Simulation summary

triclinic As<sub>2</sub>Li<sub>4</sub>O<sub>7</sub> (space group P-1, No. 2) by DFT (r2SCAN) -> mean Bader basin volume (Li) 3.1 Å³, mean Bader basin volume (As) 7.7 Å³, mean Bader basin volume (O) 17.6 Å³